DFT results

(2×1) Si(001) with H termination everywhere else, band of the Si-Cl stretch of Cl bonded to Si (one mode per cell) at the reacting site after the step SiH2Cl2(g) → SiH2Cl* + Cl* (at neighbouring atoms of two dimers in one row (bare Ge and bare Ge)), 2.4 nm² cell by GGA-PBEsol (remark: not checked against measurements; the product may have lower forms; rough, from few k-points) -> in-plane IR intensity per cell (x + y) 84 km/mol
amorphous SiO2 with 4.1 OH per nm², band of the antisymmetric Si-O stretch of O bonded to two Si (the higher in wavenumber of 2 such; one mode per cell) at the reacting site after the step O-H* + O-SiMe2(NMe2)* → (O)2SiMe2* + HNMe2 (earlier: SiMe2(NMe2)2 binds at O-H and loses NMe2 as HNMe2), 1.5 nm² cell by rev-vdW-DF2 (remark: not checked against measurements; one small patch, and a learned potential made the glass; the product may have lower forms) -> IR intensity per cell from the dynamic dipole normal to the surface 370 km/mol
m-HfO2(-111) surface without adsorbates, band of the umbrella of CH3 bonded to N (mixed with the antisymmetric deformation of CH3 bonded to N; 2 modes per cell) at the reacting site after the step SiMe3(NMe2) → SiMe3* + NMe2*, 1.3 nm² cell by r2SCAN+rVV10 (remark: not checked against measurements; the product may have lower forms) -> IR intensity per cell from the dynamic dipole normal to the surface 1.7 km/mol
OH-terminated α-Al2O3(0001) with 15.3 bridging OH nm⁻², band of the O-H stretch of weakly hydrogen-bonded OH bonded to two Al (3 modes per cell) at the reacting site after the step O-H* + HfCl4 → O-HfCl3* + HCl, 1.4 nm² cell by rev-vdW-DF2 (remark: not checked against measurements; the product may have lower forms) -> IR intensity per cell from the dynamic dipole normal to the surface 250 km/mol
β-Si3N4(0001) with 6.0 NH2 and 6.0 NH per nm², band of the umbrella of CH3 bonded to N (mixed with the antisymmetric deformation of CH3 bonded to Si; 2 modes per cell) at the reacting site after the step N-H* + SiMe3(NMe2) → N-SiMe2(NMe2)* + CH4, 1.5 nm² cell by GGA-PBEsol (remark: not checked against measurements; the product may have lower forms) -> IR intensity per cell from the dynamic dipole normal to the surface 6.1 km/mol